Calculations on La2Zn6Ga3 in P-62m with r²SCAN yield a modulus of rigidity of 33.7 GPa, a Young's modulus of 87.8 GPa, a Poisson's coefficient ν of 0.30, a volumetric mass density of 6.79 g/cm³, a B of 73.8 GPa and a universal elastic anisotropy index of 0.05. Calculations on AgPt2Se3 in P-3m1 with r²SCAN yield a modulus of rigidity of 22.2 GPa, a Young's modulus of 59.5 GPa, a Poisson's coefficient ν of 0.34, a volumetric mass density of 9.75 g/cm³, a B of 59.5 GPa and a universal elastic anisotropy index of 1.6. With r²SCAN, we obtain for SrMgAg$_2$Zn$_2$ in No. 164 a modulus of rigidity of 23.5 GPa, a Young's modulus of 61.4 GPa, a Poisson's coefficient ν of 0.31, a volumetric mass density of 5.85 g/cm³, a B of 51.5 GPa and a universal elastic anisotropy index of 0.61. With r²SCAN, we obtain for La$_2$GaSbO$_7$ in No. 74 a modulus of rigidity of 79.9 GPa, a Young's modulus of 208 GPa, a Poisson's coefficient ν of 0.30, a volumetric mass density of 6.59 g/cm³, a B of 172 GPa and a universal elastic anisotropy index of 0.05. With r²SCAN, we obtain for Sr$_2$CaF$_6$ in No. 71 a modulus of rigidity of 36.8 GPa, a Young's modulus of 95.6 GPa, a Poisson's coefficient ν of 0.30, a volumetric mass density of 3.99 g/cm³, a B of 78.7 GPa and a universal elastic anisotropy index of 0.14. With r²SCAN, we obtain for YbMn2Ge2 in I4/mmm a modulus of rigidity of 48.7 GPa, a Young's modulus of 119 GPa, a Poisson's coefficient ν of 0.22, a volumetric mass density of 7.81 g/cm³, a B of 70.6 GPa and a universal elastic anisotropy index of 0.12. Calculations on CaMnO2 in Fd-3m with r²SCAN+U yield a modulus of rigidity of 65.8 GPa, a Young's modulus of 170 GPa, a Poisson's coefficient ν of 0.29, a volumetric mass density of 4.28 g/cm³, a B of 135 GPa and a universal elastic anisotropy index of 0.29. Calculations on Nb$_4$GeC$_2$P in No. 187 with r²SCAN yield a modulus of rigidity of 121 GPa, a Young's modulus of 305 GPa, a Poisson's coefficient ν of 0.27, a volumetric mass density of 7.40 g/cm³, a B of 218 GPa and a universal elastic anisotropy index of 0.70. Calculations on Ti$_3$Pt$_4$Si$_4$ in No. 71 with r²SCAN yield a modulus of rigidity of 81.1 GPa, a Young's modulus of 213 GPa, a Poisson's coefficient ν of 0.32, a volumetric mass density of 10.3 g/cm³, a B of 193 GPa and a universal elastic anisotropy index of 0.11. With r²SCAN, we obtain for TiRh$_5$As in No. 123 a modulus of rigidity of 108 GPa, a Young's modulus of 281 GPa, a Poisson's coefficient ν of 0.29, a volumetric mass density of 10.3 g/cm³, a B of 227 GPa and a universal elastic anisotropy index of 0.37. Calculations on CaYCu$_2$ in No. 38 with r²SCAN yield a modulus of rigidity of 15.9 GPa, a Young's modulus of 43.3 GPa, a Poisson's coefficient ν of 0.36, a volumetric mass density of 4.75 g/cm³, a B of 49.4 GPa and a universal elastic anisotropy index of 2.0. Calculations on La6Mg23Te in Fm-3m with r²SCAN yield a modulus of rigidity of 24.4 GPa, a Young's modulus of 60.9 GPa, a Poisson's coefficient ν of 0.25, a volumetric mass density of 3.18 g/cm³, a B of 40.1 GPa and a universal elastic anisotropy index of 0.34. Calculations on Zr$_{12}$ZnIn$_3$ in No. 123 with r²SCAN yield a modulus of rigidity of 52.8 GPa, a Young's modulus of 134 GPa, a Poisson's coefficient ν of 0.27, a volumetric mass density of 7.16 g/cm³, a B of 99.0 GPa and a universal elastic anisotropy index of 0.64. Calculations on Fe$_3$PdSb$_8$ in No. 10 with r²SCAN yield a modulus of rigidity of 57.2 GPa, a Young's modulus of 140 GPa, a Poisson's coefficient ν of 0.22, a volumetric mass density of 8.07 g/cm³, a B of 77.7 GPa and a universal elastic anisotropy index of 1.6. Calculations on MgMn2S4 in P2/m with r²SCAN yield a modulus of rigidity of 35.7 GPa, a Young's modulus of 84.3 GPa, a Poisson's coefficient ν of 0.18, a volumetric mass density of 3.34 g/cm³, a B of 39.4 GPa and a universal elastic anisotropy index of 0.80. Calculations on V$_3$OF$_{11}$ in No. 7 with r²SCAN+U+rVV10 yield a modulus of rigidity of 21.5 GPa, a Young's modulus of 51.0 GPa, a Poisson's coefficient ν of 0.19, a volumetric mass density of 3.46 g/cm³, a B of 24.9 GPa and a universal elastic anisotropy index of 2.6.